Compound  Space group  Method  Result
MnCrCl6  C2  HSE  max abs(m) in Mn atomic spheres 3.74 Bohr magnetons; max abs(m) in Cr atomic spheres 2.72 Bohr magnetons
Ti2Ni2Al  P42/mnm  r²SCAN  magnetic moment 0.00 μB/atom